## SnHg2ZnTe4 (P-4m2, tetragonal)
HSE results
density: 6.303 g/cm3
mean distance to the closest neighbouring atom: 2.821 Å
a-axis length: 4.593 Å
c-axis lattice parameter: 13.68 Å
mean distance between the tin site and the 4 closest atoms: 3.094 Å

## PdTe (Fm-3m, cubic)
r²SCAN results
density: 8.991 g/cm3
mean distance to the closest neighbouring atom: 2.785 Å
a-axis length: 5.571 Å
minimum nearest-neighbour distance for Pd: 2.785 Å
experiment: PdTe (kotulskite, nickeline type, P63/mmc): density = 9.18 g/cm³

## Ti3Se2Te4 (P-3m1, trigonal)
rVV10 results
density: 5.766 g/cm3
mean distance to the closest neighbouring atom: 2.731 Å
a-axis length: 3.733 Å
c-axis lattice parameter: 19.38 Å
mean distance between the titanium site and the 6 closest atoms: 2.731 Å

## CaLaY2Te4 (Imma, orthorhombic), Imma order with 46% unlike pairs
r²SCAN results
density: 5.778 g/cm3
mean distance to the closest neighbouring atom: 3.112 Å
a-axis length: 8.891 Å
cell parameter along the b axis: 8.906 Å
c-axis lattice parameter: 12.59 Å

## Ta3TiMn8Ga4 (Pm-3m, cubic)
GGA-PBEsol results
density: 10.48 g/cm3
mean distance to the closest neighbouring atom: 2.557 Å
a-axis length: 5.920 Å
mean distance between the gallium site and the 8 closest atoms: 2.563 Å

## In2BiSe (Fd-3m)
GGA-PBEsol results
density: 7.925 g/cm3
mean distance to the closest neighbouring atom: 2.977 Å
a-axis length: 12.02 Å

## TeCl (P-1)
r2SCAN+D3(BJ) results
density: 4.590 g/cm3
mean distance to the closest neighbouring atom: 2.617 Å
a-axis length: 4.053 Å
cell parameter along the b axis: 7.125 Å
c-axis lattice parameter: 8.769 Å
average first-shell bond length around the Cl site: 2.686 Å

## La4CuAg2Ga (R-3m, rhombohedral)
r²SCAN results
density: 7.030 g/cm3
mean distance to the closest neighbouring atom: 3.213 Å
a-axis length: 5.328 Å
c-axis lattice parameter: 26.07 Å
mean distance between the copper site and the 8 closest atoms: 3.223 Å

## AuAgSn4 (C2/m, monoclinic)
r²SCAN results
density: 8.831 g/cm3
mean distance to the closest neighbouring atom: 2.763 Å
a-axis length: 7.266 Å
cell parameter along the b axis: 5.548 Å
c-axis lattice parameter: 7.273 Å
interaxial angle β in the conventional cell: 90.22 deg

## Co4Si (I4/m), spins alternating (001) planes
r²SCAN results
density: 8.674 g/cm3
mean distance to the closest neighbouring atom: 2.394 Å

## ordered Hg0.2Mg0.8S (I-4, tetragonal)
HSE results
density: 3.274 g/cm3
mean distance to the closest neighbouring atom: 2.458 Å
a-axis length: 9.022 Å
c-axis lattice parameter: 5.710 Å
mean distance between the magnesium site and the 4 closest atoms: 2.449 Å

## Cs2TiClBr5 (I4mm, tetragonal)
r²SCAN results
density: 4.005 g/cm3
mean distance to the closest neighbouring atom: 2.768 Å
a-axis length: 7.593 Å
c-axis lattice parameter: 10.77 Å
mean distance between the titanium site and the 6 closest atoms: 2.496 Å

## Mn7NiN2 (P4/mmm)
GGA-PBEsol results
remark: doubtful
density: 7.607 g/cm3
mean distance to the closest neighbouring atom: 2.002 Å
a-axis length: 3.682 Å
c-axis lattice parameter: 7.589 Å
mean distance between the nickel site and the 12 closest atoms: 2.698 Å

## InB6Sb7 (R3)
HSE results
density: 6.196 g/cm3
mean distance to the closest neighbouring atom: 2.300 Å
a-axis length: 10.10 Å
c-axis lattice parameter: 9.384 Å
mean distance between the boron site and the 4 closest atoms: 2.296 Å

## La2ScAg (I4/mmm, tetragonal)
GGA-PBEsol results
density: 6.660 g/cm3
mean distance to the closest neighbouring atom: 3.140 Å
a-axis length: 5.106 Å
c-axis lattice parameter: 16.47 Å
mean distance between the scandium site and the 4 closest atoms: 2.996 Å

## Zn3PdGa2Al3 (P-62m)
GGA-PBEsol results
density: 6.153 g/cm3
mean distance to the closest neighbouring atom: 2.599 Å
a-axis length: 7.147 Å
c-axis lattice parameter: 3.191 Å
mean distance between the zinc site and the 11 closest atoms: 2.832 Å

## Sc4YN5 (I4/m, tetragonal)
r²SCAN results
density: 4.634 g/cm3
mean distance to the closest neighbouring atom: 2.230 Å
a-axis length: 7.258 Å
c-axis lattice parameter: 4.609 Å
mean distance between the yttrium site and the 6 closest atoms: 2.344 Å

## RhCoInAl (F-43m)
GGA-PBEsol results
density: 9.016 g/cm3
mean distance to the closest neighbouring atom: 2.629 Å
a-axis length: 6.070 Å
mean distance between the indium site and the 8 closest atoms: 2.629 Å

## LaPbHfAs3 (P21/m, monoclinic)
GGA-PBEsol results
density: 8.723 g/cm3
mean distance to the closest neighbouring atom: 2.741 Å
a-axis length: 8.002 Å
cell parameter along the b axis: 3.931 Å
c-axis lattice parameter: 9.591 Å
interaxial angle β in the conventional cell: 109.0 deg

## CaIn2GeO6 (R3, rhombohedral), R3 order with 80% unlike pairs
r²SCAN results
density: 6.080 g/cm3
mean distance to the closest neighbouring atom: 2.001 Å

## InC4O2F2 (P-1)
GGA-PBEsol results
density: 3.258 g/cm3
mean distance to the closest neighbouring atom: 1.459 Å
a-axis length: 3.457 Å
cell parameter along the b axis: 7.109 Å
c-axis lattice parameter: 10.24 Å
mean distance between the indium site and the 10 closest atoms: 2.991 Å

## Ru3Cu2 (R-3m, rhombohedral)
r²SCAN results
density: 10.98 g/cm3
mean distance to the closest neighbouring atom: 2.599 Å
a-axis length: 2.648 Å
c-axis lattice parameter: 32.15 Å
mean distance between the ruthenium site and the 12 closest atoms: 2.635 Å

## InAsS2 (R-3m, rhombohedral)
r²SCAN results
density: 4.498 g/cm3
mean distance to the closest neighbouring atom: 2.504 Å
a-axis length: 3.696 Å
c-axis lattice parameter: 23.77 Å
mean distance between the arsenic site and the 2 closest atoms: 2.471 Å

## K4HF3 (Pm-3m, cubic)
HSE results
density: 2.224 g/cm3
mean distance to the closest neighbouring atom: 2.715 Å
a-axis length: 5.430 Å
mean distance between the potassium site and the 6 closest atoms: 2.715 Å